DFT results

[rev-vdW-DF2] MoH on Mo(321): d_min(Mo_ads-Mo_surf) = 2.38 Å, smallest bond length between H of the adsorbate and Mo of the surface = 1.96 Å, Mo–H bond distance in the adsorbate = 2.09 Å
[ωB97M(2)//PBE0-D3(BJ)] the gas-phase reaction SnCl3(OSiMe3) → SnCl3 + OSiMe3 (remark: not checked against measurements): bond dissociation enthalpy, ΔH_298 = 391.3 kJ mol⁻¹
[DFT (r2SCAN)] low-density amorphous InGaZnO4 (5.53 g/cm³), Zn atom (neighbours O at 1.85, 1.97 and 2.02 Å; nearest metal Zn at 2.97 Å; 4.24 Å from the defect) at an O vacancy holding one H (charge 0; as H on metal; the missing O was bonded to 1 In and 2 Ga; nearest metals Ga at 1.7 Å, In at 2.3 Å, Ga at 2.5 Å, Ga at 3.5 Å and Zn at 3.6 Å) (remark: a learned potential made the glass; it may ionize in a larger cell; this form is never the stable one in HSE06): s-projected atomic spin population (PAW sphere) = 0.027 electrons, n_p↑ − n_p↓ within the atomic PAW sphere = 0.031 electrons, n_d↑ − n_d↓ in the atom's PAW sphere = 0.012 electrons
[r²SCAN+rVV10] slab model of the orthorhombic Pca21 ZrO2 (111) surface (free-standing, 5 cation layers), polar axis along c, 6 H2O adsorbed on each surface per 46 Å² cell (remark: not checked against measurements; some molecules are loosely bound and turn easily; sensitive to the arrangement of H; the k-mesh can miss a band edge): E_vac − E_CBM(bulk) at the positive polar face = 0.69 eV, bulk-based EA of the negatively polarized surface = 3.44 eV
[PBEsol on HSE06 geometries] diamond cubic silicon, H_i-Pd_Si pair, charge 0, spin 1/2, about C1 symmetry, nucleus: Si with 4 Si at 2.35 to 2.36 Å, 3.83 Å from the atom with the most spin (remark: the isotropic part lacks core polarization): ²⁹Si a_iso = -17.5 MHz, b(²⁹Si) (A∥ = a + 2b) = -3.72 MHz
[LAK on r²SCAN geometries] H-doped SnO2 (P42/mnm, 3.12% of O sites substituted, 1.7×10²¹ cm⁻³), regularly spaced neutral dopants, constrained to the pristine r2SCAN cell, no SO coupling (remark: not checked against measurements): host-core-aligned shift of the valence band maximum (VBM) with doping = -0.076 eV, spectral weight retained by the valence band edge = 93 %, VBM weight on H = 0.0 %, CBM shift upon doping, with host-core alignment = 0.305 eV, band-unfolding weight of the CBM state = 92 %, CBM weight on H = 2.9 %
[r²SCAN+rVV10] NiAl(110) with 4.3 Cl per nm² on the terrace, etch step *NiCl + *Cl → NiCl2(g) (the Ni is an adatom, and takes Cl from the terrace), surface unit cell of 0.92 nm²: transition-state Bader charge of the reacting Al atom = 1.62 e, transition-state Bader charge of the reacting Cl atom = -0.77 e
[rev-vdW-DF2] pristine (111) face of Cu2O, ordered monolayer of the carboxylic acid C13H10O2 (R-COOH → RCOO* + H*, R = biphenyl-4-yl, H* on a surface anion) (remark: this kind of calculation missed its lab check; a non-stoichiometric surface may be more stable; at one density or more, not every molecule is bonded to the surface; at one density or more, protons moved, so the layer isn't quite the equation's product; at one density or more, includes a rearrangement of the surface): surface density that minimises the energy per molecule, of the two values 3.23 and 4.84 = 3.23 molecules/nm²
[PBE0-D3(BJ)] gaseous Pd(acac)2, acac: acetylacetonato: coordination bond length Pd-O, central atom to ligand = 1.977 Å, IAO atomic charge at the Pd center = 0.88 e, Bader partial charge on the Pd centre = 1.00 e
[r²SCAN + transition-state theory with a kT/h prefactor] a C dangling bond (backed by three C, a C on a Si site of the top layer) near the interface of SiO2 on the polar faces of 4H-SiC (model 4), 0.9 Å into the 4H-SiC from interface 1, the Si face, (0001), of 4H-SiC against SiO2, total charge 0, reaction: C-H + H2O → C-OH + H2 (remark: one path at one site in one model; the products have a lower arrangement; not checked against measurements): decadic logarithm of the ZPVE-corrected rate constant of the reverse reaction in s⁻¹ at 125 °C = -8.6, decadic logarithm of the ZPVE-corrected rate constant of the reverse reaction in s⁻¹ at 400 °C = 0.4
[DFT (r2SCAN)] 1.3×10²¹ cm⁻³ Bi-doped SiC (polytype 4H, P63mc, Si-site dopant fraction 2.78%), neutral impurity under periodic boundary conditions, cubic-like (k) site surrounded by 4 C, site-symmetry group 3m, cell held at the undoped r2SCAN lattice, without spin-orbit coupling (remark: not checked against measurements; another form is close in energy, and other methods may prefer it; its carriers are neither clearly free nor bound): calculated ΔE_g on doping (host-like band edges) = -0.123 eV
[DFT (PBEsol)] Zr-substituted anatase TiO2 (1 Zr on Ti sites per 8 formula units), film with 0% equibiaxial strain in the (101) plane, P-42m symmetry, axes labeled as in undistorted anatase (remark: not checked against measurements): a = 3.796 Å, unit-cell dimension b = 3.796 Å, unit-cell dimension c = 9.721 Å, volume per f.u. = 35.02 Å3